r2SCAN+rVV10 gives the SrSe₂F₁₀ (401̄) surface (C2/c, no. 15) (terminated by half a layer of F, with SeF, F, F, half a layer of F, Sr, 2 F, F, F, SeF, SeF, F, F, 2 F and Sr beneath) a computed surface electronic gap of 5.14 eV.
r2SCAN+rVV10 gives the ordered BaTe₀.₂Se₀.₈ (001) surface (Immm, no. 71) (terminated by half a layer of BaTe, with Se beneath) a computed surface electronic gap of 1.83 eV.
r2SCAN+rVV10 gives the β-rhenium tetrachloride (001) surface (P2/c, no. 13) (Cl-terminated, with Cl and Cl beneath) a computed surface electronic gap of 1.39 eV.
r2SCAN+rVV10 gives the (100) surface of beta-PtI2 (P21/c) (ending in I over Pt, I and I) a computed surface electronic gap of 1.30 eV.